DFT results

GaAs (gallium(III) arsenide), Si substituting for Ga (SiGa), defect charge of +1 / PBEsol / nearest-neighbor Si–As distance (4 As atoms): 2.40 Å / Si–As stretching force constant for the 4 nearest As neighbors: 6.2 eV/Å²